{"compound": "O adsorbed at 8.8 per nm² on H-terminated Ge(110) (one H on each top Ge)", "system": "reaction H2O(g) → O(surface) + H2(g), periodic surface cell, 1.36 nm² in area", "method": "HSE06//r2SCAN+rVV10", "remark": "r2SCAN+rVV10 missed its lab check on metals", "ΔE_r averaged over coverage from 0 to this value [eV]": -0.02}
{"compound": "O-covered Ir(111) at a coverage of 1.3 O atoms/nm², starting from the clean surface", "system": "reaction O(g) → O(surface), periodic surface cell, 0.76 nm² in area", "method": "RPBE//r2SCAN+rVV10", "remark": "r2SCAN+rVV10 missed its lab check", "ΔE_r averaged over coverage from 0 to this value [eV]": -4.36}
{"compound": "F-covered Ru(10-10) at a coverage of 6.5 F atoms/nm², starting from the clean surface", "system": "reaction HF(g) → F(surface) + 1/2 H2(g), periodic surface cell, 0.92 nm² in area", "method": "rev-vdW-DF2//r2SCAN+rVV10", "remark": "r2SCAN+rVV10 missed its lab check; its electronic state is in doubt; r2SCAN+rVV10's magnetism here may be an artefact", "ΔE_r averaged over coverage from 0 to this value [eV]": -0.52}
{"compound": "GaN (10-10) slab with every top Ga bonded to one OH and every top N to one H, after swapping 4.1 OH/nm² for Br", "system": "reaction OH(surface) + HBr(g) → Br(surface) + H2O(g), periodic surface cell, 0.99 nm² in area", "method": "HSE06//r2SCAN+rVV10", "remark": "not checked against measurements", "ΔE_r averaged over coverage from 0 to this value [eV]": -0.51, "average ΔE of reaction over the coverage range from 2.0 per nm² to the present coverage [eV]": -0.40}
{"compound": "Cl-covered Au(111) at a coverage of 3.4 Cl atoms/nm², starting from the clean surface", "system": "reaction 1/2 Cl2(g) → Cl(surface), periodic surface cell, 0.87 nm² in area", "method": "r2SCAN+rVV10", "remark": "this method missed its lab check", "ΔE_r averaged over coverage from 0 to this value [eV]": -1.30, "average ΔE of reaction over the coverage range from 1.1 per nm² to the present coverage [eV]": -1.28}
{"compound": "S-covered Mo(211) at a coverage of 16.5 S atoms/nm², starting from the clean surface", "system": "reaction S(g) → S(surface), periodic surface cell, 0.97 nm² in area", "method": "RPBE//r2SCAN+rVV10", "remark": "r2SCAN+rVV10 missed its lab check; a rebuilt layer, which a real surface needn't reach; r2SCAN+rVV10's magnetism here may be an artefact", "ΔE_r averaged over coverage from 0 to this value [eV]": -4.30}
{"compound": "α-quartz SiO2(0001) after exchange of 1.4 O/nm² for Cl at a Cl:O ratio of 2:1, starting from the bare siloxane termination", "system": "reaction O(surface) + 2 HCl(g) → 2 Cl(surface) + H2O(g), periodic surface cell, 1.44 nm² in area", "method": "RPA@PBEsol//r2SCAN+rVV10", "remark": "not checked against measurements; a rebuilt layer, which a real surface needn't reach", "ΔE_r averaged over coverage from 0 to this value [eV]": 0.26}
{"compound": "Si(100) slab with I surface coverage of 1.7 atoms per square nanometre, built from the bare p(2×2) surface with buckled dimers", "system": "reaction HI(g) → I(surface) + 1/2 H2(g), periodic surface cell, 1.18 nm² in area", "method": "RPBE//r2SCAN+rVV10", "remark": "r2SCAN+rVV10 missed its lab check on metals", "ΔE_r averaged over coverage from 0 to this value [eV]": -1.51}
{"compound": "4H-SiC(000-1), with one H on each top C atom, after replacing 12.2 H per nm² by Br", "system": "reaction H(surface) + HBr(g) → Br(surface) + H2(g), 0.98 nm² cell", "method": "RPBE//r2SCAN+rVV10", "remark": "r2SCAN+rVV10 missed its lab check on metals; a rebuilt layer, which a real surface needn't reach; on the hexagonally stacked one of this polytype's two terraces", "ΔE_r averaged over coverage from 0 to this value [eV]": 1.85, "average ΔE of reaction over the coverage range from 9.2 per nm² to the present coverage [eV]": 2.19}
{"compound": "S-covered W(110) at a coverage of 7.1 S atoms/nm², starting from the clean surface", "system": "reaction 1/2 S2(g) → S(surface), periodic surface cell, 0.85 nm² in area", "method": "rev-vdW-DF2//r2SCAN+rVV10", "remark": "r2SCAN+rVV10 missed its lab check", "ΔE_r averaged over coverage from 0 to this value [eV]": -3.67, "average ΔE of reaction over the coverage range from 4.7 per nm² to the present coverage [eV]": -3.37}
{"compound": "rearranged form of bare C54-TiSi2(001), after adsorbing 7.7 O per nm²", "system": "reaction 1/2 O2(g) → O(surface), 1.57 nm² cell", "method": "r2SCAN+rVV10", "remark": "not checked against measurements; a rebuilt layer, which a real surface needn't reach", "ΔE_r averaged over coverage from 0 to this value [eV]": -4.23, "average ΔE of reaction over the coverage range from 5.1 per nm² to the present coverage [eV]": -4.22}
{"compound": "Br-substituted α-Al2O3(1-102) (initially bare, 0.8 O replaced per nm², 2 Br per replaced O)", "system": "reaction O(surface) + 2 HBr(g) → 2 Br(surface) + H2O(g), periodic surface cell, 1.22 nm² in area", "method": "RPBE//r2SCAN+rVV10", "remark": "not checked against measurements", "ΔE_r averaged over coverage from 0 to this value [eV]": -0.65}
{"compound": "diamond(111), with one H on each top C atom, after adsorbing 2.3 O per nm²", "system": "reaction H2O(g) → O(surface) + H2(g), periodic surface cell, 0.88 nm² in area", "method": "RPA@PBEsol//r2SCAN+rVV10", "remark": "r2SCAN+rVV10 missed its lab check on metals", "ΔE_r averaged over coverage from 0 to this value [eV]": 0.83}
{"compound": "Br-covered Nb(110) at a coverage of 4.3 Br atoms/nm², starting from the clean surface", "system": "reaction Br(g) → Br(surface), periodic surface cell, 0.92 nm² in area", "method": "r2SCAN+rVV10", "remark": "this method missed its lab check", "ΔE_r averaged over coverage from 0 to this value [eV]": -4.67}
{"compound": "fluorinated rutile GeO2(110) surface (5.6 terminal and 5.6 bridging F per nm²) after adsorption of 0.9 HF per nm²", "system": "reaction HF(g) → HF(surface, split or whole), periodic surface cell, 1.07 nm² in area", "method": "HSE06//r2SCAN+rVV10", "remark": "not checked against measurements; sensitive to the slab's thickness", "ΔE_r averaged over coverage from 0 to this value [eV]": -0.18}